Computed values

We ran DFT-PBEsol on tetragonal NbCu2 (space group I4/mmm) and found that its ΔE_f is 0.1 eV/atom.
When hexagonal W2MoCrC4 (space group P-62m) is calculated with DFT-r2SCAN, the ΔE_f is 0.0 eV/atom.
We ran MS0 on triclinic ZrS2I2 (space group P-1) (remark: doubtful: it includes the strain energy of another functional's geometry) and found that its ΔE_f is -1.1 eV/atom.
When ZrSn2S5Se (space group Cm) is calculated with PET-OMat-S+D3(BJ) (machine-learned potential), the ΔE_f is -0.8 eV/atom.
We ran DFT-PBEsol on cubic TaTi3Mn8Al4 (space group Pm-3m) and found that its ΔE_f is -0.3 eV/atom.
We ran BEEF-vdW on hexagonal Hf3AuCu2Zn3 (space group P-62m) (remark: doubtful: it includes the strain energy of another functional's geometry) and found that its ΔE_f is -0.2 eV/atom.
When tetragonal Ti2Ag3AuGa2 (space group P4mm) is calculated with TM (remark: doubtful: it includes the strain energy of another functional's geometry), the ΔE_f is -0.1 eV/atom.
When Sr2SbBr (space group I41/amd) is calculated with DFT-r2SCAN, the ΔE_f is -1.8 eV/atom.
When Ga2TeSe (space group P2/m) is calculated with PET-MAD-S 1.6+D3(BJ) (machine-learned potential), the ΔE_f is -0.5 eV/atom.
We ran DFT (LDA) on tetragonal Ag3Cu4 (space group I4mm) (remark: doubtful: it includes the strain energy of another functional's geometry) and found that its ΔE_f is 0.1 eV/atom.
We ran DFT-r2SCAN on monoclinic NbMo2S2Se4 (space group Cm) (remark: doubtful: it includes the strain energy of another functional's geometry) and found that its ΔE_f is -0.9 eV/atom.
When tetragonal Na2ZnSnS4 (space group I-42m) is calculated with DFT-PBEsol, the ΔE_f is -0.8 eV/atom.
We ran DFT-PBEsol on monoclinic KYSiSe2S2 (space group P21) and found that its ΔE_f is -1.3 eV/atom.
We ran DFT-HSE06 on YLu3Sc4In2N10 (space group C2) and found that its ΔE_f is -1.5 eV/atom.
When a sheet of Zr2Se3Te (space group Cm) (1 layer) is calculated with DFT (LDA) (remark: doubtful: it includes the strain energy of another functional's geometry), the ΔE_f is -1.2 eV/atom.
We ran r2SCAN-L on monoclinic Hg2Zn2STe3 (space group Cm) (remark: doubtful: it includes the strain energy of another functional's geometry) and found that its ΔE_f is -0.3 eV/atom.
We ran optB88-vdW on AuAgIn (space group I4mm) (remark: doubtful: it includes the strain energy of another functional's geometry) and found that its ΔE_f is 0.0 eV/atom.
When rhombohedral Zn3Ga5 (space group R-3m) is calculated with BEEF-vdW, the ΔE_f is 0.0 eV/atom.
When tetragonal TiBi2 (space group I4/mcm) is calculated with r2SCAN+rVV10 (remark: doubtful: it includes the strain energy of another functional's geometry), the ΔE_f is -0.2 eV/atom.
When tetragonal Fe3Co2Pd (space group P4/mmm) is calculated with r2SCAN+rVV10, the ΔE_f is -0.2 eV/atom.
When an isolated sheet of monoclinic W3MoS4Te4 (space group Cm) (1 layer) is calculated with DFT-HSE06 (remark: doubtful: it includes the strain energy of another functional's geometry), the ΔE_f is -0.5 eV/atom.
We ran DFT-r2SCAN on PtAuGa2 (space group Pmc21) and found that its ΔE_f is -0.5 eV/atom.
We ran SevenNet-l3i5 (machine-learned potential) on tetragonal Mg4GaSn (space group P4/mmm) and found that its ΔE_f is -0.1 eV/atom.
We ran DFT-HSE06 on hexagonal VNiGa (space group P63/mmc) (remark: doubtful: it includes the strain energy of another functional's geometry) and found that its ΔE_f is -0.3 eV/atom.